DFT results

At the r²SCAN+U level, Y2NiRuO6 in P21/c shows a G of 72.4 GPa, an elastic modulus (E) of 193 GPa, a lateral contraction ratio ν of 0.33, a crystal density of 6.37 g/cm^3, a modulus of hydrostatic compression of 187 GPa and an elastic anisotropy index Aᵁ of 0.28.
According to r2SCAN, Mg2Co3Cu in R-3m, #166 has a second-order elastic constant C11 of 205 GPa, a second-order elastic constant C12 of 89.2 GPa, a second-order elastic constant C13 of 54.4 GPa, a second-order elastic constant C33 of 197 GPa, a second-order elastic constant C44 of 53.7 GPa and a second-order elastic constant C14 of 6.8 GPa.
At the r²SCAN+rVV10 shifted to the HSE06 gap level, Sb2SeS2 in Pnma, #62 shows a static refractive index n(0) of 4.27, an ε∞ of 18.2, a n(589 nm) of 3.61, a long-wavelength refractive-index anisotropy of 2.184, a refractive-index anisotropy at 589 nm of 0.570 and a threshold energy for direct absorption of 1 per micrometer of 0.89 eV.
At the r2SCAN level, ScIrPtZn in Pmmm, #47 shows a V/N of 15 A^3/atom.
According to r2SCAN, Al4TiO8 in C2/m, #12 has an electron effective mass mn* (density of states) of 6.8 mₑ, a 300 K effective density of conduction-band states NC of 4.5e+20 per cm³, an energy difference between the first and second conduction bands of 0.90 eV, a mh* of 5.9 mₑ, a hole DOS effective mass of 7.7 mₑ and a valence-band effective DOS at 300 K of 5.4e+20 per cm³.
At the HSE06 level, TlSrLaCuO5 in P4mm shows a calculated direct band gap of 2.77 eV and a calculated electronic band gap Eg with SOC included of 1.68 eV.
At the r2SCAN level, Ga3Sn in I4/mmm, #139 shows a calculated electronic band gap Eg with SOC included of 0.00 eV.
According to r²SCAN+U, columbite cobalt niobate has a number of 3d electrons per cobalt atom in filled states of 7.1, a centroid of the occupied Co 3d PDOS (E_VBM = 0) of -2.42 eV, a number of 4d electrons per niobium atom in filled states of 2.5, a centroid of the occupied Nb 4d PDOS (E_VBM = 0) of -4.35 eV, a number of 2p electrons per oxygen atom in filled states of 4.9 and a centroid of the occupied O 2p PDOS (E_VBM = 0) of -3.19 eV.